First-principles data

Task: estimate the HSE06 on r2SCAN+rVV10 geometries result for Al:HfO2 in the antipolar Pbca phase, 18.8 cation% Al, with compensating V_O on 4.69% of O sites (stress-free, one quasi-random Hf26Al6O61 cell) (remark: not checked against measurements; the polar phase is strongly distorted).
Answer: total energy difference with respect to the polar Pca2_1 polymorph -7.7 meV per formula unit

Q: What does DFT-LDA give for tetragonal (P42/nmc) HfO2:Dy with Dy at a cation-site fraction of 6.25% and compensating V_O at an O-site fraction of 1.56% (stress-free, one quasi-random Hf30Dy2O63 cell) (remark: the same calculation in r2SCAN+rVV10 missed its lab check)?
A: The total energy difference with respect to the polar Pca2_1 polymorph is 25.5 meV per formula unit.

Task: estimate the r2SCAN+rVV10 result for tetragonal (P42/nmc) Hf0.5Zr0.5O2:Dy with Dy at a cation-site fraction of 6.25% and compensating V_O at an O-site fraction of 1.56% (stress-free, one quasi-random Hf15Zr15Dy2O63 cell) (remark: this method missed its lab check).
Answer: total energy difference with respect to the polar Pca2_1 polymorph 18.9 meV per formula unit

Q: What does DFT (PBEsol) give for Sn-substituted Pbcn HfO2 (3.12% of cation sites) containing uncompensated O-site vacancies on 3.12% of O sites (stress-free, one quasi-random Hf31SnO62 cell) (remark: not checked against measurements)?
A: The total energy difference with respect to the polar Pca2_1 polymorph is 61.8 meV per formula unit.

Q: What does HSE06 on r2SCAN+rVV10 geometries give for monoclinic (P21/c) Hf0.5Zr0.5O2 with Co on 6.25% of the cation sites and compensating vacancies on 3.12% of the O sites (stress-free, one quasi-random Hf15Zr15Co2O62 cell) (remark: not checked against measurements)?
A: The total energy difference with respect to the polar Pca2_1 polymorph is -68.5 meV per formula unit.

Q: What does DFT-LDA give for Mo-doped monoclinic HfO2 (P21/c) with 6.25% of cation sites doped and charge-compensating cation vacancies on 3.12% of cation sites (stress-free, one quasi-random Hf29Mo2O64 cell) (remark: not checked against measurements)?
A: The total energy difference with respect to the polar Pca2_1 polymorph is -51.8 meV per formula unit.

Q: What does DFT (r2SCAN) give for monoclinic (P21/c) ZrO2 with Gd on 6.25% of the cation sites, Ce on 3.12% of the cation sites and compensating vacancies on 1.56% of the O sites (stress-free, one quasi-random Zr29Gd2CeO63 cell) (remark: not checked against measurements)?
A: The total energy difference with respect to the polar Pca2_1 polymorph is -27.3 meV per formula unit.

Q: What does HSE06 on r2SCAN+rVV10 geometries give for Al/F co-substituted tetragonal HfO2 of space group P42/nmc, with Al on 12.5% of cation sites and F on 6.25% of anion sites (stress-free, one quasi-random Hf28Al4O60F4 cell) (remark: the same calculation in r2SCAN+rVV10 missed its lab check; a more distorted form of the stress-free polar phase is lower; the tetragonal cell is distorted, and is tetragonal only on average)?
A: The total energy difference with respect to the polar Pca2_1 polymorph is -18.4 meV per formula unit.

Task: estimate the HSE06 on r2SCAN+rVV10 geometries result for non-polar orthorhombic (Pbcn) HfO2 with Ce on 12.5% of the cation sites, with the dopants filling adjacent cation planes in turn, normal to the polar phase's b axis (stress-free, Hf28Ce4O64 cell) (remark: not checked against measurements).
Answer: total energy difference with respect to the polar Pca2_1 polymorph -3.7 meV per formula unit

Q: What does DFT-LDA give for antipolar o-ZrO2 (Pbca) with 3.12% of cation sites occupied by In and 3.12% by Nb (stress-free, one quasi-random Zr30InNbO64 cell) (remark: not checked against measurements)?
A: The total energy difference with respect to the polar Pca2_1 polymorph is -13.7 meV per formula unit.

Q: What does r2SCAN+rVV10 give for the non-polar Pbcn phase of Hf0.5Zr0.5O2 with 3.12% of the cations replaced by Al and 3.12% by Ta (stress-free, one quasi-random Hf15Zr15AlTaO64 cell) (remark: not checked against measurements)?
A: The total energy difference with respect to the polar Pca2_1 polymorph is 60.6 meV per formula unit.

Q: What does DFT (r2SCAN) give for tetragonal (P42/nmc) ZrO2:Sc with Sc at a cation-site fraction of 18.8% and compensating V_O at an O-site fraction of 4.69% (stress-free, one quasi-random Zr26Sc6O61 cell) (remark: the same calculation in r2SCAN+rVV10 missed its lab check; a more distorted form of the stress-free polar phase is lower)?
A: The total energy difference with respect to the polar Pca2_1 polymorph is -49.4 meV per formula unit.

Task: estimate the r2SCAN+rVV10 result for the P21/c monoclinic phase of HfO2 with Bi dopants at 6.25% of cation sites and charge-neutralizing O vacancies at 1.56% of sites (stress-free, one quasi-random Hf30Bi2O63 cell) (remark: not checked against measurements).
Answer: total energy difference with respect to the polar Pca2_1 polymorph -24.3 meV per formula unit

Task: estimate the DFT-LDA result for antipolar orthorhombic (Pbca) ZrO2 with Zn on 6.25% of the cation sites and compensating vacancies on 3.12% of the O sites (stress-free, one quasi-random Zr30Zn2O62 cell) (remark: not checked against measurements).
Answer: total energy difference with respect to the polar Pca2_1 polymorph -8.6 meV per formula unit

Task: estimate the r2SCAN+rVV10 result for monoclinic (P21/c) HfO2 with Ga on 12.5% of the cation sites and Ta on 12.5% of the cation sites (stress-free, one quasi-random Hf24Ga4Ta4O64 cell) (remark: not checked against measurements).
Answer: total energy difference with respect to the polar Pca2_1 polymorph -47.6 meV per formula unit

Task: estimate the r2SCAN+rVV10 result for monoclinic Hf0.5Zr0.5O2, space group P21/c, with Lu on 6.25% and Ta on 6.25% of cation sites (stress-free, one quasi-random Hf14Zr14Lu2Ta2O64 cell) (remark: not checked against measurements).
Answer: total energy difference with respect to the polar Pca2_1 polymorph -35.4 meV per formula unit